{"formula": "amorphous oxide of In and Zn in the atomic ratio 5:1", "case": "H atom (neighbours Zn at 1.89 Å (which has 4 O), In at 1.94 Å (5 O), In at 2.06 Å (6 O), In at 2.26 Å (5 O); nearest O at 2.43 and 2.45 Å) at an O vacancy holding one H (charge +1; as H on metal; the missing O was bonded to 3 In and 1 Zn; nearest metals In at 1.8 Å, In at 2.0 Å, Zn at 2.2 Å, In at 2.4 Å and In at 3.4 Å)", "xc": "LAK on r2SCAN geometries", "remark": "such values missed their lab check, which had only other elements; a learned potential made the glass; includes a lasting rearrangement of the glass; the sign means little, as η is near 1", "quadrupole coupling C_Q of ²H [MHz]": 0.014, "field-gradient asymmetry η": 0.98}
{"formula": "single Pt adatom on the Ta(100) surface", "xc": "transition-state theory on r2SCAN+rVV10", "remark": "this method missed its lab check on barriers", "rate per path of hopping in the easiest direction (25 °C) [s⁻¹]": 5e-13, "rate per path of hopping in the easiest direction (100 °C) [s⁻¹]": 4.4e-08, "rate per path of hopping in the easiest direction (250 °C) [s⁻¹]": 0.019, "rate per path of hopping in the easiest direction (400 °C) [s⁻¹]": 25}
{"formula": "gaseous Se(OH)(OtBu)", "case": "name: (tert-butoxo)(hydroxo)selenium", "xc": "ωB97M-V//ωB97X-D3(BJ)", "remark": "not checked against measurements", "vertical ionization energy [eV]": 8.56, "adiabatic ionization energy [eV]": 8.07, "adiabatic electron affinity [eV]": 0.70}
{"formula": "amorphous phase of In-Ga-Zn-O with 5:1:3 cation stoichiometry", "case": "O atom (bonded to 3 In and 1 Zn at 2.01 to 2.27 Å), defect-free, quenched sample 6", "xc": "r2SCAN with semicore states", "remark": "such values missed their lab check; a learned potential made the glass", "quadrupole coupling C_Q of ¹⁷O [MHz]": -2.76}
{"formula": "bare Al(111) surface", "case": "C atom (in C11H10Co2O5; bonded to H, C and 2 Co) of the adsorbed product of the step CCTBA → CO* + C11H10Co2O5* (CCTBA dissociates at its Co-C bond), coverage 0.91 per nm²", "xc": "r2SCAN ΔSCF on r2SCAN+rVV10 geometries", "remark": "not checked against measurements; the product may have lower forms; a charge-transfer final state, so the main line may lie higher", "core-level C 1s binding-energy shift (relative to C bonded to H, C and 2 Co in gaseous CCTBA, after adding the adsorbate-free surface's work function) [eV]": -1.88, "final-state (screening) part of the C 1s shift (relative to C bonded to H, C and 2 Co in gaseous CCTBA, after adding the adsorbate-free surface's work function) [eV]": -1.91}
{"formula": "wurtzite-structure ZnO(0001) fluorinated with 5.6 bridging F/nm²", "case": "etch step *ZnF + HF(g) → *ZnF-F + H (on 1 O), where F is shared with Zn and Zn (HF splitting its H-F bond), at a site with one Zn that starts bonded to O at 1.93, O at 1.93, O at 1.94 and F at 2.07 Å, 1.08 nm² cell", "xc": "r2SCAN+rVV10", "remark": "the polar slab has an unscreened field", "Zn-F distance at the transition state (a bond that the reaction forms) [Å]": 2.40, "F-H distance at the transition state (a bond that the reaction breaks) [Å]": 1.14, "lower bound on the transition state's imaginary frequency [cm-1]": 313}
{"formula": "SiF₂(NH₂)(NHSiH₃) + H₂O₂ reaction yielding SiH₃(NH₂) + SiF₂(NH₂)(OOH) in water", "case": "undissociated molecules at 1 mol/L in pure water, no explicit solvent", "xc": "PBE0-D3(BJ)/SMD//B3LYP-D4", "remark": "checked against only a few measurements", "Gibbs energy of reaction at 25 °C [kJ/mol]": 1.0}
{"formula": "TaCl₅ adsorbed on the clean m-HfO₂(001) surface", "case": "coverage 0.95 per nm², intact", "xc": "RPBE-D3//r2SCAN+rVV10", "remark": "not checked against measurements; the surface is metastable, as it has a lower form; at best metastable, as a reacted form is lower in r2SCAN+rVV10", "adsorption energy (negative if bound) [eV]": -2.37}